Zr2SnMoTe8 (space group P2/m); MACE-MPA-0 (machine-learned potential) (remark: not the ground state; doubtful: it includes the strain energy of another functional's geometry); energy of mixing from ZrMoTe4 and ZrSnTe4 in the P21/m structure 25.07 meV/atom